Computed values

MoRu7 in P-6m2, interstitial O by r2SCAN -> binding energy (BE) of one additional O atom -0.44 eV, excess volume of the cell with one added O atom over the pristine cell 10.9 Å³, ΔM_tot of the cell on adding one O atom 0.00 μ_B
La8Ge5Bi in I-4, tetragonal, O interstitial defect (O_i) by r2SCAN -> binding energy (BE) of one additional O atom 4.89 eV, excess volume of the cell with one added O atom over the pristine cell 20.0 Å³, ΔM_tot of the cell on adding one O atom 0.97 μ_B
Ni4ZrHf2Si4 in Immm, orthorhombic, O interstitial defect (O_i) by r2SCAN -> binding energy (BE) of one additional O atom 1.50 eV, excess volume of the cell with one added O atom over the pristine cell 9.2 Å³, ΔM_tot of the cell on adding one O atom 0.00 μ_B
Cu3Ni2La3 in Cmcm, orthorhombic, O interstitial defect (O_i) by r2SCAN -> binding energy (BE) of one additional O atom 4.88 eV, excess volume of the cell with one added O atom over the pristine cell 2.3 Å³, ΔM_tot of the cell on adding one O atom 0.00 μ_B
Fe6Ba2O11 in Pnnm, orthorhombic, O interstitial (O_i) by r2SCAN+U -> binding energy (BE) of one additional O atom -0.68 eV, excess volume of the cell with one added O atom over the pristine cell 6.6 Å³, ΔM_tot of the cell on adding one O atom 0.00 μ_B, magnitude of the volume change on inserting one O atom 6.57 Å³
Mg3Si2 in P4/mbm, tetragonal, O interstitial defect (O_i) by revTPSS (remark: sensitive to the k-mesh) -> binding energy (BE) of one additional O atom 4.20 eV
AlZr4N3 in P63/mmc, interstitial O by revTPSS -> binding energy (BE) of one additional O atom 4.05 eV, excess volume of the cell with one added O atom over the pristine cell 1.3 Å³, ΔM_tot of the cell on adding one O atom 0.00 μ_B
Y5SnTe5 in C2/m, interstitial O by r2SCAN+rVV10 -> binding energy (BE) of one additional O atom 3.75 eV, excess volume of the cell with one added O atom over the pristine cell 6.8 Å³, ΔM_tot of the cell on adding one O atom 0.00 μ_B
Nb5Ge in Cmmm, interstitial O by r2SCAN -> binding energy (BE) of one additional O atom 3.65 eV, excess volume of the cell with one added O atom over the pristine cell 8.5 Å³, ΔM_tot of the cell on adding one O atom 0.00 μ_B
ZnCd7Te8 in F-43m, cubic, O interstitial defect (O_i) by r2SCAN+rVV10 -> binding energy (BE) of one additional O atom 0.53 eV, excess volume of the cell with one added O atom over the pristine cell 13.4 Å³, ΔM_tot of the cell on adding one O atom 0.00 μ_B
W5Nb in Cmmm, orthorhombic, O interstitial defect (O_i) by r2SCAN -> binding energy (BE) of one additional O atom 0.55 eV, excess volume of the cell with one added O atom over the pristine cell 9.4 Å³, ΔM_tot of the cell on adding one O atom 0.00 μ_B
Sn2AgSb3 in Cc, monoclinic, O interstitial defect (O_i) by r2SCAN+rVV10 -> binding energy (BE) of one additional O atom 1.60 eV, excess volume of the cell with one added O atom over the pristine cell 9.8 Å³, ΔM_tot of the cell on adding one O atom 0.00 μ_B
AgCu7 in Fm-3m, cubic, O interstitial defect (O_i) by r2SCAN -> binding energy (BE) of one additional O atom 0.61 eV, excess volume of the cell with one added O atom over the pristine cell 10.2 Å³, ΔM_tot of the cell on adding one O atom 0.00 μ_B
Al2Hf5C3 in R-3m, rhombohedral, O interstitial defect (O_i) by PBEsol -> binding energy (BE) of one additional O atom 4.21 eV, excess volume of the cell with one added O atom over the pristine cell -0.1 Å³, ΔM_tot of the cell on adding one O atom 0.00 μ_B
Ni5LaGe3 in Cmcm, orthorhombic, O interstitial defect (O_i) by r2SCAN -> binding energy (BE) of one additional O atom 2.24 eV, excess volume of the cell with one added O atom over the pristine cell 8.9 Å³, ΔM_tot of the cell on adding one O atom 0.00 μ_B
Ni7Fe in Fm-3m, cubic, O interstitial defect (O_i) by r2SCAN -> binding energy (BE) of one additional O atom -0.18 eV, excess volume of the cell with one added O atom over the pristine cell 10.6 Å³, ΔM_tot of the cell on adding one O atom 0.97 μ_B
Ta3Si in P4_2/n, tetragonal, O interstitial defect (O_i) by r2SCAN -> binding energy (BE) of one additional O atom 2.57 eV, excess volume of the cell with one added O atom over the pristine cell 9.1 Å³, ΔM_tot of the cell on adding one O atom 0.00 μ_B
GaHf2 in I4/mcm, tetragonal, O interstitial defect (O_i) by r2SCAN -> binding energy (BE) of one additional O atom 5.18 eV, excess volume of the cell with one added O atom over the pristine cell 7.7 Å³, ΔM_tot of the cell on adding one O atom 0.00 μ_B
nickel nitride (Ni3N) in P6_322, hexagonal, O interstitial defect (O_i) by revTPSS -> binding energy (BE) of one additional O atom -0.71 eV, excess volume of the cell with one added O atom over the pristine cell 9.5 Å³, ΔM_tot of the cell on adding one O atom 2.17 μ_B
Ti4GeN2 in Cmcm, orthorhombic, O interstitial defect (O_i) by r2SCAN -> binding energy (BE) of one additional O atom 2.79 eV, excess volume of the cell with one added O atom over the pristine cell 8.2 Å³, ΔM_tot of the cell on adding one O atom 0.00 μ_B
alpha-diplatinum silicide, O interstitial defect (O_i) by r2SCAN -> binding energy (BE) of one additional O atom -0.73 eV, excess volume of the cell with one added O atom over the pristine cell 10.0 Å³, ΔM_tot of the cell on adding one O atom 0.00 μ_B
Hf4N5 in I4/m, interstitial O by r2SCAN -> binding energy (BE) of one additional O atom 0.42 eV, excess volume of the cell with one added O atom over the pristine cell 15.0 Å³, ΔM_tot of the cell on adding one O atom 0.00 μ_B
CuZr4N2 in Cmcm, orthorhombic, O interstitial defect (O_i) by r2SCAN -> binding energy (BE) of one additional O atom 4.35 eV, excess volume of the cell with one added O atom over the pristine cell 6.5 Å³, ΔM_tot of the cell on adding one O atom 0.00 μ_B
Co8Ga in I4/mmm, interstitial O by r2SCAN -> binding energy (BE) of one additional O atom 0.21 eV, excess volume of the cell with one added O atom over the pristine cell 11.3 Å³, ΔM_tot of the cell on adding one O atom 0.80 μ_B
AlY3N in Pm-3m, cubic, O interstitial defect (O_i) by r2SCAN -> binding energy (BE) of one additional O atom 4.54 eV, excess volume of the cell with one added O atom over the pristine cell 2.7 Å³, ΔM_tot of the cell on adding one O atom 0.00 μ_B
PdMg4Y in Pmma, orthorhombic, O interstitial defect (O_i) by r2SCAN -> binding energy (BE) of one additional O atom 5.26 eV, excess volume of the cell with one added O atom over the pristine cell 3.4 Å³, ΔM_tot of the cell on adding one O atom 0.00 μ_B
Ga4LaSr in P6/mmm, hexagonal, O interstitial defect (O_i) by r2SCAN -> binding energy (BE) of one additional O atom 3.50 eV, excess volume of the cell with one added O atom over the pristine cell 5.6 Å³, ΔM_tot of the cell on adding one O atom 0.00 μ_B
BeHg4Se5 in I-4, tetragonal, O interstitial defect (O_i) by r2SCAN+rVV10 -> binding energy (BE) of one additional O atom 0.95 eV, excess volume of the cell with one added O atom over the pristine cell 10.0 Å³, ΔM_tot of the cell on adding one O atom 0.00 μ_B
CrB-type scandium monosilicide in Cmcm, orthorhombic, O interstitial defect (O_i) by revTPSS -> binding energy (BE) of one additional O atom 3.54 eV, excess volume of the cell with one added O atom over the pristine cell 5.5 Å³, ΔM_tot of the cell on adding one O atom 0.00 μ_B
Cu7Ge in Fm-3m, cubic, O interstitial defect (O_i) by r2SCAN -> binding energy (BE) of one additional O atom -0.03 eV, excess volume of the cell with one added O atom over the pristine cell 12.3 Å³, ΔM_tot of the cell on adding one O atom 0.00 μ_B
ZrY5N6 in C2/m, monoclinic, O interstitial defect (O_i) by r2SCAN -> binding energy (BE) of one additional O atom 1.94 eV, excess volume of the cell with one added O atom over the pristine cell 14.2 Å³, ΔM_tot of the cell on adding one O atom 0.00 μ_B
MgMn2O4 in I41/amd, interstitial O by r2SCAN -> binding energy (BE) of one additional O atom -1.60 eV, excess volume of the cell with one added O atom over the pristine cell 8.3 Å³, ΔM_tot of the cell on adding one O atom 0.00 μ_B, magnitude of the volume change on inserting one O atom 8.33 Å³